Task: estimate the r2SCAN+rVV10 result for a single Ti adatom on Pt(100).
Answer: shortest distance to an Pt atom at the transition state of the lowest-barrier hop 2.23 Å, transition-state height above the clean surface's topmost atom, for the lowest-barrier hop 1.64 Å, Bader charge at the transition state for the most favourable hop 1.43 e and unsigned Hirshfeld spin moment of the adatom in the transition state for the easiest hop 0.00 μ_B